Calculated properties

Calculations on N on O's site near the interface of SiO2 on Si3N4 (0.3 Å into the amorphous SiO2 from interface 2, at a site bonded to 2 Si) with TASK (remark: one site in one model; one charge is only metastable; the same calculation in HSE06 missed its lab check) yield a defect level (+1/0) above EV of a-Si3N4 of -2.18 eV.